{"compound": "Au₄CaSi₂ (010)", "space_group": "Cmmm", "system": "2 Au termination above Si", "method": "r2SCAN", "tensile surface stress averaged over directions [N/m]": -1.8}
{"compound": "V₄CaO₁₀ (010)", "space_group": "Pmm2", "system": "a half-occupied layer of O termination above VO", "method": "r2SCAN", "tensile surface stress averaged over directions [N/m]": -0.4}
{"compound": "In₄Pd₂Sc (100)", "space_group": "P4/mmm", "system": "a half-occupied layer of PdIn₂ termination above ScPdIn₂", "method": "r2SCAN", "tensile surface stress averaged over directions [N/m]": 1.0}
{"compound": "PtNi₇Si₈ (001)", "space_group": "P-1", "system": "Ni₄Si₄ termination above Ni₃PtSi₄", "method": "r2SCAN", "tensile surface stress averaged over directions [N/m]": -0.3}